Calculations on AgCdInS3 (Cm) with PET-OMat-S (machine-learned potential) yield a shear modulus (Hill average) of 15.85 GPa, a Young's modulus (Hill average) of 43.13 GPa, a Poisson's ratio (Hill average) of 0.360, a longitudinal speed of sound in a polycrystal of 3.942 km/s, a transverse speed of sound in a polycrystal of 1.844 km/s and an elastic Debye temperature of 209.7 K. With PBEsol+DMFT, we obtain for NiPt5Fe2 (I4/mmm) a largest lasting moment of a d shell in the paramagnet of 2.867 μB and a largest instantaneous moment of a d shell of 3.016 μB. With PET-OMat-S (machine-learned potential), we obtain for CdTi2Mo (P4/mmm) a formation energy of -0.13 eV/atom. With LDA, we obtain for CuInGa4O8 (F-43m) a net magnetic moment of 0.00 μB/atom. With PBEsol, we obtain for NaLi5H4At2 (C222) (remark: without LO-TO splitting) a highest zone-center phonon frequency of 864 cm-1. Calculations on Rb2SrPb2Se4 (C2/m) with PBEsol yield a lowest optical phonon at the zone centre (negative if imaginary) of 28.94 cm⁻¹. Calculations on Ca2PF (Pmmn) with PBEsol yield a formation energy of -2.19 eV/atom. With PBEsol, we obtain for ordered GeS0.5Te0.5 (Cm) ((001)-plane biaxial strain: +1%) (remark: doubtful) a longest distance from Te to its first shell of neighbours of 3.153 Å. With r2SCAN, we obtain for ordered HgS0.5Se0.5 (P-4m2) a density of 7.660 g/cm³, a mean distance to the nearest neighbour of 2.611 Å, a lattice constant a of 4.284 Å, a lattice constant c of 12.10 Å and a mean distance from the Hg site to its 4 nearest neighbours of 2.623 Å. With PBEsol, we obtain for LiKPdH2 (I4mm) a calculated band gap of 0.00 eV. Calculations on Sr2GeO4 (I4/mmm) (+1.5% biaxial strain in the (001) plane) with PET-MAD-S 1.6 (machine-learned potential) yield an energy relative to the unstrained cell of 3.768 meV/atom and a mean in-plane stress, positive in tension of 3.013 GPa. With PET-MAD-S 1.6 (machine-learned potential), we obtain for AgCuZnSiSe4 (I-4) ((100)-plane biaxial strain: -0.5%) an energy relative to the unstrained cell of 0.264 meV/atom and a mean in-plane stress, positive in tension of -0.353 GPa.